First-principles data

Compound  Space group  Theory  C_abs/V of a small sphere in water (400–700 nm) [μm²/μm³]  C_abs/V of a small sphere in water (700–1350 nm) [μm²/μm³]
BaSi2  No. 191  r²SCAN  23  7.7
In15Mg4La  No. 123  r²SCAN  5.8  1.2
MnEuSrO4  No. 107  r2SCAN+U  7.4  16
Zn6RhNiSr2  No. 225  r²SCAN  15  9.3
Pt2Mg2Ca  No. 139  r²SCAN  19  7.6
SnGa3Zn4Ca2  No. 115  r²SCAN  12  6.3
AlNi4Hf2Si3  No. 115  r²SCAN  15  7.3
Mo3P2  No. 62  r²SCAN  9.6  4.2
NiYSb  No. 194  r²SCAN  18  6.0
Ta2Al5Ge5  Cmcm  r²SCAN  7.9  3.5
PdRh2Zr3  No. 123  r²SCAN  22  5.2
CuAuSbTe  R-3m  r²SCAN  33  4.4
Al4Ga2La  No. 65  r²SCAN  9.5  2.9
HfZnIn  P-6m2  r²SCAN  12  5.1
HfNi2B2  I4/mmm  r²SCAN  21  3.9
Ir7Y3Si4  No. 12  r²SCAN  14  4.5
V6NiIr  Pm-3  r²SCAN  10  2.4
BaRh5Si3  Cmcm  r²SCAN  18  5.6
Al5Ga2  No. 166  r²SCAN  0.76  0.20
AlZnMg2  No. 8  r²SCAN  5.0  1.4
CuAgAl2  Cmcm  r²SCAN  7.6  2.6
ZnScSi  No. 194  r²SCAN  14  4.4
Cu4CaAs3  No. 123  r²SCAN  13  10
Pd2Au3Bi2  P-1  r²SCAN  15  4.6